r²SCAN run on UNi4P2 (P42/mnm) finished: bulk modulus B = 187 GPa
r²SCAN+DMFT at 600 K with a fixed double counting, paramagnetic, with an assumed rate for phonons run on Fe5Co6Ga (Immm) finished: electrical resistivity at 600 K from dynamical mean-field theory = 126 μΩ cm, thermopower at 600 K from DMFT = -9.9 μV/K
r²SCAN+U, with HSE06's ε∞ run on crednerite (MnCuO₂) finished: low-frequency dielectric constant = 9.4
r²SCAN+rVV10 run on Sb5Se5S2 (P-3m1) finished: crystallographic density D_x = 5.62 g/cm^3, energy above the lowest-energy combination of other phases = 82 meV/atom, cohesive energy E_c = 3.01 eV/atom, electronic DOS g(E_F) = 0.29 per eV per atom
r²SCAN run on Pd₁₂W (No. 204) finished: enthalpy of formation = -0.01 eV/atom
r²SCAN with the gap of HSE06, with independent particles run on orthorhombic LuLaO₃ finished: k (film, λ = 193 nm) = 0.05, index of refraction of the film at 193 nm = 2.64
HSE06 run on LiCa2Nb3O10 (P21/c) finished: computed bandgap = 3.70 eV
r²SCAN run on Fe₂Bi₅O₁₂(1 0 0) surface (No. 12) finished: WF = 4.36 eV
r²SCAN+U run on Fe₂CuSr₃O₈ (No. 25) finished: largest site-resolved magnetic moment = 3.51 Bohr magnetons, net magnetization = 0.00 T, magnitude of the spin polarization at the Fermi level = 0.00 %, energy of the lowest non-ferromagnetic order relative to the ferromagnetic state = -7 meV per magnetic atom
HSEsol run on NbCuK₂S₄ (No. 70) finished: low-frequency dielectric constant = 8.2
r²SCAN run on AlTi4N3 (P63/mmc) finished: rigidity modulus = 163.8 GPa, Young's modulus E = 391 GPa; vs experiment: shear modulus 127 GPa, Young's modulus 310 GPa (polycrystal, less than 1 vol% TiN)
r²SCAN run on Rh₃LaP(1 0 1) surface (No. 107) finished: surface energy = 1.58 J/m²